Simulation summary

reaction H2O + Zr(OH)3(NHZrF3) → Zr(OH)3(NH2) + ZrF3(OH) in aqueous solution, undissociated solutes at 1 mol L⁻¹ in pure water, no explicit solvent molecules | ωB97M-V/C-PCM//B3LYP-D4 (remark: checked against only a few measurements) | Gibbs free energy change for the reaction at 25 °C -47.9 kJ mol⁻¹
reaction Si(OH)2(CH3)(OSiH3) + NH3 → Si(OH)2(CH3)(NH2) + SiH3(OH) in aqueous solution, undissociated solutes at 1 mol L⁻¹ in pure water, no explicit solvent molecules | ωB97M-V/SMD//B3LYP-D4 (remark: checked against only a few measurements) | Gibbs free energy change for the reaction at 25 °C 54.1 kJ mol⁻¹ | reaction electronic energy 59.9 kJ mol⁻¹